Calculated properties

## beta-Ga2Se3 [Cc]
HSE06 results
theoretical band gap: 2.10 eV
observed: band gap = 1.98 eV (β, 300 K, electrical)

## monoclinic NaSr5Zn6O12(101) slab [P21]
r2SCAN results
work function: 4.11 eV

## monoclinic Ca2MnMoO6 [P21/c]
r2SCAN+U results
largest atomic moment: 4.13 μB
magnetisation: 0.00 T
lead of parallel spins over the best other order: -10 meV per magnetic atom

## triclinic Li5Ba6Cu5CdGe4Si2S24 [P1], P incorporated on the S sublattice
r2SCAN results
room-temperature width of the acceptor's emission band: 0.29 eV

## W2MoGeSi5 [Cmmm]
r2SCAN results
density: 9.14 g/cm³
cohesive energy: 5.70 eV/atom
states at Fermi level: 0.07 per eV per atom

## orthorhombic MnFe4Hg [Cmcm]
r2SCAN results
largest atomic moment: 3.83 μB
magnetisation: 1.43 T
size of the spin polarisation at Fermi level: 47 %
lead of parallel spins over the best other order: -40 meV per magnetic atom

## PbHg3In2Te8 [P-4]
r2SCAN+rVV10 results
remark: without spin-orbit coupling
theoretical band gap: 0.00 eV

## tetragonal HfMo2O8 [P4/nnc]
r2SCAN results
shear modulus: 40 GPa
Young's modulus: 97 GPa